First-principles data

At the HSE06 hybrid DFT level, ordered Cd0.5Hg0.5S0.5Te0.5 [R3m, No. 160] (+3% (0001) biaxial strain) shows a computed VBM–CBM gap of 0.2 eV.
At the PW91 level, A15 Nb3Si [Pm-3n, No. 223] (6 GPa) shows an electronic density of states near the Fermi level (within about 0.2 eV) of 1.284 states/eV per atom.
According to DFT (PBE), Al3PAs2 [Imm2, No. 44] has a harmonic mean of the directional hole effective masses of 0.267 m0.
At the DFT (PBEsol) level, InGaNSb [R3m] shows a theoretical density of 6.215 g/cm^3, an average nearest-neighbor distance ⟨dNN⟩ of 2.181 Å, a lattice constant a of 3.874 Å, a unit-cell edge length c of 19.75 Å and an average of the 4 shortest interatomic distances from the N site of 2.209 Å.
According to r2SCAN meta-GGA, zinc-blende SiGe [F-43m] (remark: doubtful: it includes the strain energy of another functional's geometry) has an energy per atom referenced to the Cm structure of 9.63 meV per atom.
At the DFT (PBE) level, ordered Hf0.5Zr0.5O2 [P-4m2, No. 115] (cell parameters taken from HfTiO4) shows an average nearest-neighbor distance ⟨dNN⟩ of 2.048 Å and an average of the 4 shortest interatomic distances from the Zr site of 2.054 Å.
According to r2SCAN meta-GGA, CuAu-ordered GaP0.5As0.5 has a softest optical mode frequency at q = 0 (negative if unstable) of 94.77 cm-1.
At the MACE-MPA-0 (machine-learned potential) level, ordered Zr0.5Ti0.5SiO4 [P321, No. 150] (P321 site ordering, fraction of unlike pairs = 100%) shows an atomic volume of 20 Å3/atom.